When Ga2Al3P3Sb2 [Imm2, orthorhombic] is calculated with r2SCAN meta-GGA (remark: doubtful), the mean electron mass is 0.38 m_e.
We ran PBEsol+D3(BJ)-ATM+SOC on BaMgOPo [P63mc, hexagonal] and found that its calculated smallest direct gap is 1.118 eV.
When PdAs2 (palladium diarsenide) [C2/c, monoclinic] is calculated with PET-MAD-S 1.6 (machine-learned potential), the lowest optical phonon at the zone centre (negative if imaginary) is 70.06 cm⁻¹, the mean lattice thermal conductivity at 300 K is 15.25 W/(m K) and the mean lattice thermal conductivity at 300 K with a single isotope of each element is 15.50 W/(m K).
When cubic calcium zirconate [Pm-3m, cubic] is calculated with r2SCAN meta-GGA, the lowest optical phonon at the zone centre (negative if imaginary) is -172.4 cm⁻¹.
When CaNbNO2 [P4mm, tetragonal] is calculated with DFT-LDA (remark: doubtful), the mean electron mass is 0.62 m_e.
We ran PET-OMAD-S (machine-learned potential) on wurtzite InAs [P63mc] and found that its shear modulus (Hill average) is 24.30 GPa, its Young's modulus (Hill average) is 63.14 GPa, its elastic constant C11 is 86.48 GPa, its elastic constant C12 is 40.02 GPa, its elastic constant C13 is 29.88 GPa and its elastic constant C33 is 98.70 GPa. Measurements on InAs (F-43m) find a shear modulus of 28 GPa and a Young's modulus of 74 GPa.
We ran PBEsol+DMFT on VFe4Pd [F-43m, cubic] and found that its largest lasting moment of a d shell in the paramagnet is 1.518 μB, its largest instantaneous moment of a d shell is 2.260 μB and its mass enhancement of the quasiparticles is 3.583.
When ZnCd2Al2Se6 [P1, triclinic] is calculated with DFT (PBEsol), the bulk modulus is 38 GPa.
We ran DFT (PBEsol) on YBiO3 [R-3] (at 2 GPa) (remark: without LO-TO splitting) and found that its top optical phonon is 554 cm-1.
When Bi2O2Se (bismuth oxyselenide) [I4/mmm, tetragonal] is calculated with GAM, the calculated smallest direct gap is 1.028 eV.
When Ba3PbSn2O9 [P-3m1, trigonal] is calculated with HSE03, the lowest optical phonon at the zone centre (negative if imaginary) is 72.37 cm⁻¹.
We ran r2SCAN meta-GGA on Sr2ZrTiO6 [C2/m, monoclinic] (under biaxial strain of -1.6% in the (001) plane) and found that its volume is 12.7 Å³/atom.
When HfCuRhIn [F-43m] is calculated with DFT-LDA (remark: without LO-TO splitting), the top optical phonon is 177 cm-1.
When In4AlP5 [Imm2] is calculated with r2SCAN meta-GGA, the mean electron mass is 0.11 m_e.
When Cd6Se5S [P31m] is calculated with DFT (PBEsol), the calculated band gap is 0.61 eV.
We ran DFT (PBEsol) on MgHgO2 [R-3m, rhombohedral] (under an applied pressure of 8 GPa) (remark: without LO-TO splitting) and found that its top optical phonon is 709 cm-1.